First-principles data

Within PBE0-D3(BJ)//ωB97X-D3(BJ), the electron-induced cleavage of a free GaH2(OH2) molecule into neutral GaH2, the H2O⁺ fragment ion and 2 outgoing electrons (remark: not checked against measurements) is found to have a thermodynamic energy threshold E_thr at 0 K of 12.78 eV.
Within r2SCAN-D4/SMD//B3LYP-D4 with no outer waters, the aqueous conversion of [GeF2(OH)2(H2O)2] (octahedral, singlet) to [GeF2(OH)2] (tetrahedral, singlet) (balanced by liquid water) (remark: not checked against measurements) is found to have a standard-state Gibbs free energy change (25 °C) of -7.5 kJ/mol.